First-principles data

Within rev-vdW-DF2//r2SCAN+rVV10, a neutral Se atom on As's site in clean (111)B surface of GaAs with 2×2 reconstruction (1.66 nm² cell) (remark: r2SCAN+rVV10 missed its lab check) is found to have a segregation energy from the fifth atomic layer to the top atomic layer (a threefold site) (negative if favourable) of -0.41 eV.